DFT results

formula & space group & case & method & remark & result \\
\hline
Sr$_3$La(CN$_2$)$_2$F$_5$ & Cm, no. 8 & - & r2SCAN & - & largest Pockels coefficient 4.68 pm/V; largest n3r 23.8 pm/V; largest n3r over the permittivity along the field 2.19 pm/V \\
Sr5Si3 & I4/mcm & electrons & r2SCAN + SOC & The undoped crystal's own electrons and holes change the coefficient by 10 μV/K or more up to 10²¹ per cm³ at 300 K, up to 10²¹ at 600 K and up to 10²¹ at 900 K, and the second set's often at heavier doping and lower temperature too. Those values, of which some even have their sign reversed, hang on the overlap, and on giving electrons and holes the same relaxation time. r2SCAN can close a real gap. HSE06 gives these bands no gap & Seebeck coefficient at 600 K (doping 1e+18 per cm³) 10 μV/K; Seebeck coefficient at 600 K (doping 1e+19 per cm³) 9 μV/K; Seebeck coefficient at 600 K (doping 1e+20 per cm³) 8 μV/K; Seebeck coefficient at 600 K (doping 1e+21 per cm³) -20 μV/K \\
thio-LISICON Li$_4$GeS$_4$ & - & - & r2SCAN & - & vibrational free energy (50 K) 47 meV/atom; vibrational free energy (100 K) 45 meV/atom; vibrational free energy (200 K) 32 meV/atom; vibrational free energy (298 K) 11 meV/atom; vibrational free energy (600 K) -96 meV/atom; vibrational free energy (1000 K) -295 meV/atom \\
LiC$_5$H$_3$O$_4$N$_2$·H$_2$O & P1, no. 1 & - & r2SCAN and r2SCAN+rVV10 & - & static permittivity 4 \\
YCoC & P4$_2$/mmc, no. 131 & T/K = 600 & r2SCAN & metallic, and in good metals electrons carry most of the heat; the lattice part leaves out scattering by electrons, so may be too high & lattice thermal conductivity 17 W/(m K); isotopically pure lattice thermal conductivity 17 W/(m K); lattice thermal conductivity in 100 nm grains 13 W/(m K); lattice thermal diffusivity 6.6 mm²/s; isochoric heat capacity 2.54 MJ/(m³ K); heat capacity weighted anharmonic linewidth percent of frequency 0.76 \\
kesterite-type Cu$_2$ZnSnS$_4$ & - & - & r2SCAN & - & rms displacement along one axis (Sn, 0 K) 3.8 pm; rms displacement along one axis (Sn, 300 K) 9.0 pm \\
MnSn(BO3)2 & R-3 & - & r2SCAN+U & - & vibrational free energy (50 K) 99 meV/atom; vibrational free energy (100 K) 98 meV/atom; vibrational free energy (200 K) 92 meV/atom; vibrational free energy (298 K) 80 meV/atom; vibrational free energy (600 K) 13 meV/atom; vibrational free energy (1000 K) -127 meV/atom \\
LiGaCl$_4$ & P2$_1$/c, no. 14 & electrons in the conduction band & HSE06 + SOC & - & Seebeck coefficient at 600 K (doping 1e+18 per cm³) -525 μV/K; Seebeck coefficient at 600 K (doping 1e+19 per cm³) -328 μV/K; Seebeck coefficient at 600 K (doping 1e+20 per cm³) -148 μV/K; Seebeck coefficient at 600 K (doping 1e+21 per cm³) -41 μV/K \\